crystal & symmetry & case & functional & remark & result \\
\hline
Ir(111), with a quarter layer of O in fcc hollows (2×2) & - & surface Ir atom (bonded to O and 9 Ir, and to S of the adsorbate; 1.1 Å below the adsorbate-free surface's top heavy atom; one of 3 alike) beside reacted COS (split into CO (on Ir) and S (on Ir)), coverage 0.98 per nm² & RPBE ΔSCF on r2SCAN+rVV10 geometries & its lab check passed, but had no case like this; other products may be lower & Ir 4f7/2 BE (vs. E$_{F}$, one-point calibration to experiment) 60.97 eV; Ir 4f7/2 BE shift from the substrate signal 0.16 eV \\
Pca2₁ ZrO$_{2}$ with 6.25% Gd on cation sites, compensated by vacancies on 1.56% of O sites & - & epitaxial constraint: polar phase (001), biaxial strain -2%, orientation of lowest energy for this phase, 1 SQS, Zr$_{30}$Gd$_{2}$O$_{63}$ & HSE06 on r2SCAN+rVV10 geometries & not checked against measurements & ΔE vs. polar Pca21 film -22.5 meV per formula unit \\
vacuum-separated Hf$_{0.5}$Zr$_{0.5}$O$_{2}$ (112) slab containing 8 cation planes and constructed from the tetragonal structure (space group P42/nmc) & - & indexed with a = 3.6 Å, b = 3.6 Å, c = 5.2 Å, alternating Hf/Zr layers, coverage of 3 H$_{2}$O per 37 Å² surface cell on each side & PBEsol on r2SCAN+rVV10 geometries & not checked against measurements; it may have no barrier to the lower form; only metastable & excess energy over the bulk monoclinic (P21/c) polymorph and free H$_{2}$O molecules at 0 K 12.7 meV per cation \\
(10-10) surface of wurtzite ZnO with 6.0 HBr per nm² adsorbed on the bare surface & - & surface unit cell of 1.34 nm² & r2SCAN+rVV10 & a rebuilt layer, which a real surface needn't reach & average Bader charge, before surface modification, on surface Zn atoms that receive 1 added Br 1.24 e; mean atoms-in-molecules (AIM) Bader charge after the modification for surface Zn having 1 added Br in its coordination shell 1.22 e; initial mean bond distance to back-bonded O neighbours, intact bonds, for surface Zn that takes up 1 added Br 1.888 Å; avg. Zn-O back bond length, modified surface, intact bonds, surface Zn with 1 added Br 2.011 Å \\
NdLuO3 & Pnma & - & DFT (LDA) & this method missed its lab check; 4f levels left out & computed energy band gap 4.97 eV \\
isolated neutral Ge–Sn atom pair & - & lowest state identified, atoms colliding head-on, vs. initial relative kinetic energy & scalar-relativistic ωB97M-V & not checked against measurements & minimum interatomic separation R$_{min}$ in a collision at 1000 eV 0.647 Å; minimum interatomic separation R$_{min}$ in a collision at 3000 eV 0.4626 Å \\
interstitial H near the interfaces of the Hf$_{0.5}$Zr$_{0.5}$O$_{2}$/SiO$_{2}$/Si(001) structure & - & 1.4 Å into the amorphous Hf0.5Zr0.5O2 from interface 3, the second interface of SiO2 with Hf0.5Zr0.5O2, bonded to 1 O at charge +1, bonded to 2 Hf + 1 Zr at charge -1 & TASK & one site in one model; includes a wider rearrangement of the stack; its depth differs with its charge; the same calculation in HSE06 missed its lab check & +1/-1 trap level above the silicon valence band edge 0.15 eV \\
Ga$_{2}$O$_{3}$ with an amorphous structure & - & Ga atom (bonded to 4 O; 3.92 Å from the defect) at an O vacancy holding one H (charge +1; as H on metal; the missing O was bonded to 4 Ga; nearest metals Ga at 1.8 Å, Ga at 2.1 Å, Ga at 2.2 Å, Ga at 2.3 Å and Ga at 3.4 Å) & HSE06 on r2SCAN geometries & such values missed their lab check; a learned potential made the glass & ⁷¹Ga quadrupole coupling constant (C_Q) 11.5 MHz \\